Task: estimate the PET-OMAD-S (machine-learned potential) result for Sr4SeO3 (Pm-3m) (remark: doubtful: the cell and its end members may not have kept one structure).
Answer: energy of mixing from SrO and SrSe in the Fm-3m structure 332.4 meV/atom